Simulation summary

With DFT (r2SCAN), we obtain for ordered Hg₀.₅Zn₀.₅O in C222 a volumetric mass density of 8.614 g/cm^3, a mean nearest-neighbor separation of 2.040 Å, a unit cell dimension a of 5.046 Å, a cell length b of 13.86 Å, a c lattice constant of 4.927 Å and an average Hg-site bond length (4 nearest neighbors) of 2.272 Å. With DFT (r2SCAN), we obtain for Zr₂HfTi₃O₂ in Imm2 a volumetric mass density of 7.206 g/cm^3, a mean nearest-neighbor separation of 2.162 Å, a unit cell dimension a of 4.726 Å, a cell length b of 6.124 Å, a c lattice constant of 8.544 Å and an average distance d_avg from Ti to the 2 nearest atoms of 2.097 Å. Calculations on ZnLa₂ in C2/c with DFT (PBEsol) yield a volumetric mass density of 6.901 g/cm^3, a mean nearest-neighbor separation of 3.153 Å, a unit cell dimension a of 9.774 Å, a cell length b of 6.541 Å, a c lattice constant of 6.356 Å and a lattice angle β of the conventional cell of 125.6 °. With DFT (PBEsol), we obtain for CoCu₇ in Fm3̄m (remark: not the ground state) a volumetric mass density of 9.354 g/cm^3, a mean nearest-neighbor separation of 2.510 Å, a unit cell dimension a of 7.099 Å and an average Cu-site bond length (12 nearest neighbors) of 2.510 Å. Calculations on TiCrNiAl in F4̄3m (+1.2% [001] uniaxial strain) with DFT (r2SCAN) yield a volumetric mass density of 5.489 g/cm^3, a mean nearest-neighbor separation of 2.632 Å, a shortest Ni–neighbor distance in the first coordination shell of 2.632 Å, a longest Ni–X distance (X = first-shell neighbor) of 2.632 Å and an average lateral strain of -0.471 %. Calculations on Au₂Si in Cmc2₁ with DFT (r2SCAN) yield a volumetric mass density of 12.73 g/cm^3, a mean nearest-neighbor separation of 2.511 Å, a unit cell dimension a of 2.901 Å, a cell length b of 12.12 Å, a c lattice constant of 6.261 Å and a shortest Au–X distance (X any atom) of 2.503 Å. Calculations on Hg₂Zn₃S₃Te₂ in R3m with DFT (r2SCAN) yield a volumetric mass density of 6.177 g/cm^3, a mean nearest-neighbor separation of 2.452 Å, a unit cell dimension a of 4.139 Å, a c lattice constant of 51.57 Å and an average Hg-site bond length (4 nearest neighbors) of 2.665 Å. With DFT (r2SCAN), we obtain for Ge₃As₄ in Fd3̄m a volumetric mass density of 5.523 g/cm^3, a mean nearest-neighbor separation of 2.520 Å, a unit cell dimension a of 10.76 Å and an average distance d_avg from Ge to the 4 nearest atoms of 2.563 Å. Calculations on SbAsO₄ in I4₁/a with hybrid DFT (HSE06) yield a volumetric mass density of 5.968 g/cm^3, a mean nearest-neighbor separation of 1.808 Å, a unit cell dimension a of 5.025 Å and an average Sb-site bond length (8 nearest neighbors) of 2.411 Å. With DFT (PBEsol), we obtain for Mg₂PdAg in P4/mmm a volumetric mass density of 6.567 g/cm^3, a mean nearest-neighbor separation of 2.755 Å, a unit cell dimension a of 3.187 Å, a c lattice constant of 6.545 Å and an average Mg-site bond length (14 nearest neighbors) of 2.970 Å. Calculations on Lu₂Se₃ in C2/c with DFT (r2SCAN) yield a volumetric mass density of 7.235 g/cm^3, a mean nearest-neighbor separation of 2.768 Å, a unit cell dimension a of 7.005 Å, a cell length b of 11.88 Å, a c lattice constant of 6.882 Å and a lattice angle β of the conventional cell of 109.8 °. With DFT (r2SCAN), we obtain for W3VSi4 in Pmmm a volumetric mass density of 10.68 g/cm^3, a mean nearest-neighbor separation of 2.511 Å, a unit cell dimension a of 3.250 Å, a cell length b of 4.427 Å, a c lattice constant of 7.728 Å and an average W-site bond length (12 nearest neighbors) of 2.742 Å. With DFT (r2SCAN), we obtain for CaTiPt₂Al in I4̄m2 a volumetric mass density of 8.710 g/cm^3, a mean nearest-neighbor separation of 2.681 Å, a unit cell dimension a of 4.117 Å, a c lattice constant of 11.36 Å and an average Ca-site bond length (16 nearest neighbors) of 3.355 Å. Calculations on Ba₂AgSb in Fm3̄m with DFT (r2SCAN) yield a volumetric mass density of 5.805 g/cm^3, a mean nearest-neighbor separation of 3.605 Å, a unit cell dimension a of 8.325 Å and an average Ba-site bond length (8 nearest neighbors) of 3.605 Å. Calculations on CaAuNiGe2 in I-4m2 with DFT (r2SCAN) yield a volumetric mass density of 7.964 g/cm^3, a mean nearest-neighbor separation of 2.643 Å, a unit cell dimension a of 4.242 Å, a c lattice constant of 10.22 Å and an average Ni-site bond length (4 nearest neighbors) of 2.492 Å. Calculations on In2Al2As3Bi in Pmm2 with DFT (r2SCAN) yield a volumetric mass density of 5.378 g/cm^3, a mean nearest-neighbor separation of 2.564 Å, a unit cell dimension a of 4.253 Å, a cell length b of 4.287 Å, a c lattice constant of 12.15 Å and an average Bi-site bond length (4 nearest neighbors) of 2.767 Å. Calculations on CsLiHfBr₄Cl₂ in C2 with DFT (r2SCAN) yield a volumetric mass density of 3.650 g/cm^3, a mean nearest-neighbor separation of 2.647 Å, a unit cell dimension a of 6.719 Å, a cell length b of 11.96 Å, a c lattice constant of 8.040 Å and a lattice angle β of the conventional cell of 92.99 °. As measured, CdSiAs2 (chalcopyrite, I-42d) has a density of 5.12 g/cm³ (298 K, X-ray). Calculations on CdSiAs₂ in P4̄m2 with DFT (r2SCAN) yield a volumetric mass density of 5.012 g/cm^3, a mean nearest-neighbor separation of 2.456 Å, a unit cell dimension a of 3.956 Å, a c lattice constant of 6.148 Å and an average Si-site bond length (4 nearest neighbors) of 2.404 Å. With DFT (PBEsol), we obtain for Ga₆N₂Sb₃As in P1 a volumetric mass density of 5.940 g/cm^3, a mean nearest-neighbor separation of 2.180 Å, a unit cell dimension a of 6.678 Å, a cell length b of 6.686 Å, a c lattice constant of 6.752 Å and an average distance d_avg from As to the 4 nearest atoms of 2.477 Å. With DFT (r2SCAN), we obtain for HfZr₂TiN₄ in Pmmm a volumetric mass density of 8.468 g/cm^3, a mean nearest-neighbor separation of 2.236 Å, a unit cell dimension a of 3.187 Å, a cell length b of 4.498 Å, a c lattice constant of 6.360 Å and an average Ti-site bond length (6 nearest neighbors) of 2.252 Å. With rVV10, we obtain for Bi2AsPSe8 in P1 a volumetric mass density of 5.588 g/cm^3, a mean nearest-neighbor separation of 2.455 Å, a unit cell dimension a of 6.200 Å, a cell length b of 6.328 Å, a c lattice constant of 9.423 Å and an average Bi-site bond length (6 nearest neighbors) of 3.077 Å. In the lab, MgS (Fm-3m) shows a density of 2.66 g/cm³ (calculated from X-ray cell). Calculations on MgS in P4/nmm with HSE06+D3 yield a volumetric mass density of 2.296 g/cm^3, a mean nearest-neighbor separation of 2.468 Å, a unit cell dimension a of 4.446 Å, a c lattice constant of 4.124 Å and an average S-site bond length (4 nearest neighbors) of 2.468 Å. With DFT (r2SCAN), we obtain for ordered Mo₁.₅W₁.₅Pt in C2 a volumetric mass density of 16.32 g/cm^3, a mean nearest-neighbor separation of 2.676 Å, a unit cell dimension a of 5.382 Å, a cell length b of 8.380 Å, a c lattice constant of 5.600 Å and a lattice angle β of the conventional cell of 97.67 °. Calculations on GdAgO in P4/nmm with DFT (PBEsol) yield a volumetric mass density of 8.489 g/cm^3, a mean nearest-neighbor separation of 2.448 Å, a unit cell dimension a of 3.843 Å, a c lattice constant of 7.446 Å and an average Gd-site bond length (4 nearest neighbors) of 2.236 Å.